Calculated properties

| crystal | space group | system | measured | functional | remark | result |
|---|---|---|---|---|---|---|
| HgSr7Te7 | P4/nmm | - | - | DFT-r2SCAN | - | E_form -1.88 eV per atom |
| BeCuCsTe2 | Pbcm | - | - | r²SCAN+rVV10 | - | E_form -0.62 eV per atom |
| ThMgGd2O6 | Cmc2_1 | - | - | DFT-r2SCAN | - | density ρ 7.76 g cm⁻³; cohesive energy per atom 6.90 eV per atom |
| Ba2GeO4 | Pnma | - | - | DFT-r2SCAN | - | E_form -2.72 eV per atom |
| HgBa3Na2Po2Te2 | R-3m | - | - | r²SCAN+rVV10 | - | mean atomic volume 37.6 Å³/atom |
| (001)-oriented AlKTe2 surface | C2/c | against: water | - | band alignment in G0W0 (on r²SCAN's bands) | - | ionization energy (G0W0) 6.07 eV; G0W0 electron affinity 2.40 eV; G0W0 driving force for photocatalytic hydrogen evolution at pH 7 1.63 eV; O₂/H₂O redox energy at pH 7 relative to the G0W0 quasiparticle VBM 0.81 eV; limiting overpotential available for splitting neutral water at the most stable facet from one-shot GW 0.81 eV |
| ordered MgSe0.2S0.8 | R-3m | - | - | HSE06+D3 | - | E_form -1.66 eV per atom |
| Sn8PdZn15O32 | Cmm2 | - | - | r²SCANh | - | E_form -1.66 eV per atom |
| (001)-oriented GaCoSc2 surface | P4/mmm | - | - | DFT-r2SCAN | on the Sc side of (001), next to Sc | DFT-r2SCAN reaction barrier for CH4 dissociation starting from the free molecule and clean surface 0.71 eV; r2SCAN transition-state energy for CH4 dissociation 0.71 eV |
| PtK2Te2 | Immm | - | - | DD-RSH-CAM with spin-orbit coupling | - | theoretical difference between the lowest direct and fundamental band gaps (E_dir − E_g) in DD-RSH-CAM 0.81 eV |
| Ba3(AsO4)2 | R-3m | (0001) surface | - | DFT-r2SCAN | - | surface energy σ 0.51 J m-2 |
| (100)-oriented SnCu2Te3 surface | Imm2 | - | - | r²SCAN+rVV10 | - | E_vac − E_F 5.12 eV |
| (111)-oriented InCuPt2 surface | P4/mmm | - | - | the study of adsorption in HSE06 (starting from r²SCAN's structures) | - | H adsorption energy (HSE06) -0.69 eV |
| Sr10Mg9Si10 | P-4 | - | - | DFT-r2SCAN | - | mean atomic volume 26.6 Å³/atom |
| AlGaPt | F-43m | - | - | DFT-r2SCAN | - | net magnetization 0.00 μB per atom |
| CuI | Cmcm | - | CuI (F-43m): formation enthalpy -67.8 kJ/mol (298.15 K) | HSE06+D3 | - | E_form -0.21 eV per atom |
| Bi3AsO6 | P-1 | - | - | HSE06+D3 | - | theoretical band gap 3.39 eV |
| Y2Ge3 | Fmmm | - | - | DFT-r2SCAN | - | net magnetization 0.00 μB per atom |
| Al5Ag3S9 | C2 | - | - | r²SCAN+rVV10 | - | density ρ 3.46 g cm⁻³; energy relative to competing phases 58 meV per atom; cohesive energy per atom 4.24 eV per atom |
| ordered Ta2SiTe2.5S1.5 | P1 | - | - | r²SCAN+rVV10 | - | net magnetization 0.00 μB per atom |
| U6RhSr5Ba12O36 | P-1 | - | - | DFT-HSE06 | - | theoretical band gap 2.96 eV |
| Ti3W2N6 | R-3m | - | - | r²SCAN+rVV10, harmonic | - | minimum optical phonon frequency at q = 0 (r2SCAN, imaginary given as negative) 48 cm-1; r2SCAN maximum zone-center phonon frequency without the nonanalytic correction 706 cm-1; lowest cell-doubling phonon frequency (r2SCAN, negative if imaginary) 6 cm-1; largest imaginary phonon frequency (r2SCAN, given as negative, 0 if none) 0 cm-1; highest lattice vibrational frequency from the r2SCAN meta-GGA 706 cm-1; phonon DOS centroid (r2SCAN) 390 cm-1 |
| W6Cu6BiBa11O36 | P1 | - | - | r²SCAN+U | - | mean atomic volume 13.6 Å³/atom |
| (11-20)-oriented ordered OsGe0.25Si0.75 surface | R-3m | - | - | DFT-r2SCAN | - | E_vac − E_F 5.00 eV |